First-principles data

At the DFT-HSE06 level, Al-site Be in alpha-Al$_2$O$_3$ in R$\bar{3}$c (charge 0, spin 1/2, about C1 symmetry, nucleus: Al with 6 O at 1.82 to 1.97 Å, 1.87 Å from the atom with the most spin) shows a quadrupole coupling eQVzz/h of ²⁷Al of -2.21 MHz, a field-gradient asymmetry η of 0.25, a net spin on the atom (in its Voronoi cell) of -0.008 electrons, a net s spin on the atom (in its PAW sphere) of -0.003 electrons, a net p spin on the atom (in its PAW sphere) of -0.005 electrons and a net d spin on the atom (in its PAW sphere) of -0.001 electrons.
According to PBEsol on HSE06 geometries, a defect pair of Al-site Sc and Al-site Hf in wurtzite AlN (charge -1, spin 1, about Cs symmetry, nucleus: Al with 4 N at 1.88 to 1.90 Å, 5.39 Å from the atom with the most spin, mean of 2 alike) has a quadrupole coupling eQVzz/h of ²⁷Al of 1.82 MHz and a net spin on the atom (in its Voronoi cell) of 0.003 electrons.